Simulation summary

formula  symmetry  case  observed  functional  remark  result
GdGa2  P6/mmm  +1% uniaxial strain along [1-100]  -  DFT (r2SCAN)  -  net magnetic moment μ 2.4 μB per atom
ordered Al₀.₈₇₅In₀.₁₂₅N  P3̄m1  -  -  hybrid DFT (HSE06)  -  theoretical E_gap 5.2 eV
MgHg₂S₃  Cc  +1.2% uniaxial strain along [010]  -  DFT-PBEsol  -  mean atomic volume 25 A^3/atom
Cu₂ZnSiSe₄ (copper zinc silicon selenide)  Pmn2₁  at 1.5 GPa  Cu2ZnSiSe4 (wurtz-stannite, Pmn21) at ambient pressure: band gap 2.15 eV (indirect, E perpendicular to c, extrapolated to 0 K)  DFT (r2SCAN)  -  theoretical E_gap 1.0 eV
Sr4AuZn3  Pmm2  -3% biaxial strain in the (001) plane, other dimensions held  -  HISS+SOC  -  near-Fermi-level density of states (DOS, window half-width ≈ 0.2 eV) 0.640 states/eV per atom
ScAu6Zn  Cm  -  -  DFT (r2SCAN)  doubtful: it includes the strain energy of another functional's geometry  formation enthalpy -0.3 eV atom⁻¹
Ta₂MoO₈  Cmm2  at 5 GPa  -  optB88-vdW  -  orientationally averaged effective hole mass (harmonic average) 2.249 m_e
Co₅Ge₃  Cmmm  -  -  SevenNet-l3i5 (machine-learned potential)  -  formation enthalpy -0.2 eV atom⁻¹